Simulation summary

According to RPBE, Y diffusion in bulk hcp Ru (remark: the same calculation in r2SCAN missed its lab check) has a ΔE<sub>sub</sub> of Y relative to the most stable Y state there of 0.00 eV and a relative stability of the Y_Ru–V_Ru pair (energy above the most stable Y state there) of 1.87 eV.